Simulation summary

crystal, symmetry, system, functional, result
SnSi2Ge3, "P3m1, no. 156", "S replacing Ge (next to 1 Ge and 3 Sn), substitution level 1/12", AM05, DOS within ~0.4 eV of EF 0.225 states/eV per atom
TiW2, Fmmm, "(100) surface, 7.8 Å film", DFT (PBEsol), work function φ 4.1 eV